First-principles data

1. HfSiO4 (I41/amd), La on Hf's site next to a vacancy of O, charge +2, spin 1/2, about C1 symmetry, nucleus: Si with 4 O at 1.61 to 1.65 Å, 2.88 Å from the atom with the most spin: r2SCAN on HSE06 geometries (remark: the defect's images may have set the spin's place) atomic spin population (Voronoi partitioning) -0.004 electrons
2. TiO$_2$ (rutile, P4₂/mnm, clean (110) surface), reaction Ti* + iPrOH(g) → Ti(OiPr)* + H* (on O) at a top Ti atom (originally bonded to 5 O), surface area of 1.15 nm² per cell: RPBE//r2SCAN+rVV10 (remark: not checked against measurements; sensitive to the slab's thickness) reaction energy of the ligand's uptake -0.57 eV
3. diamond cubic Si (Fd-3m), Pt on Si's site next to Se on Si's site, charge 0, spin 1, about C3v symmetry, nucleus: Si with 3 Si at 2.34 to 2.36 Å and 1 Se at 2.42 Å, 3.92 Å from the atom with the most spin, mean of 3 alike: r2SCAN on HSE06 geometries (remark: the ground state is unsure; sensitive to the k-mesh) atomic spin population (Voronoi partitioning) 0.018 electrons
4. clean adatom-covered Ge(111)-(2×2) surface, reaction InCl3(g) → InCl2* + Cl* (dissociative adsorption; InCl2 goes to the Ge rest atom and Cl to the Ge adatom) at an adatom and the nearest rest atom (bare Ge and bare Ge), A = 1.66 nm² per surface cell: RPBE//r2SCAN+rVV10 (remark: not checked against measurements) adsorption energy before reaction, E(adsorbed) − E(separated) -1.02 eV, energy of reaction, from isolated reactants to product -0.92 eV